Compound, Symmetry, Case, Theory, Remark, Result
low-density amorphous SiO₂ with a single Co interstitial, -, "defect charge +1, EF at mid-gap, mean over cells (lowest-energy site in each)", HSE06 on r2SCAN geometries, not checked against measurements; the glass is a bond-switching model, solution energy (against a free Co atom) -1.73 eV
an extra Mg atom in amorphous Mo2C, -, "relaxed from the largest voids, mean over sites", r2SCAN, not checked against measurements; a learned potential made the glass, solution energy (against bulk Mg) 1.75 eV
interstitially incorporated Bi in amorphous W₅₀Si₂₀N₃₀, -, "initially placed in the largest voids and relaxed, averaged over sites", r2SCAN, not checked against measurements; a learned potential made the glass, solution energy (against bulk Bi) 2.44 eV
ZrC, "Fm3̄m, cubic", "silver replacing carbon, rich limits from the elemental reference phases or the onset of spontaneous vacancy formation, neglecting secondary compound phases", optB86b-vdW on r2SCAN geometries, not checked against measurements, "solution energy (Zr-rich, Ag from bulk Ag) 3.22 eV; solution energy (C-rich, Ag from bulk Ag) 4.40 eV"